First-principles data

## O6 Sn1 Sr2 Ti1 in Amm2, orthorhombic
MACE-MPA-0 (machine-learned potential) results
mean atomic volume: 13.2 A^3/atom

## Nb1 O6 Sc1 Sr2 in P4/mmm, tetragonal
SevenNet-0 (machine-learned potential) results
VRH shear modulus G: 77.26 GPa
E_VRH: 196.9 GPa
elastic constant C11: 296.9 GPa
elastic constant C12: 77.94 GPa
elastic constant C13: 74.85 GPa
elastic constant C33: 262.9 GPa